Simulation summary

r2SCAN run on Sr2ScTeO6 in R-3, No. 148 finished: average QTAIM atomic volume of Sr = 16.5 Å³, average QTAIM atomic volume of Sc = 8.2 Å³, average QTAIM atomic volume of Te = 10.7 Å³, average QTAIM atomic volume of O = 13.9 Å³
r2SCAN run on Li3Cu2PtO6 in C2/m, No. 12 finished: Cu–O nearest-neighbor distance = 2.00 Å, Pt–O nearest-neighbor distance = 2.01 Å, Li–O nearest-neighbor distance = 2.08 Å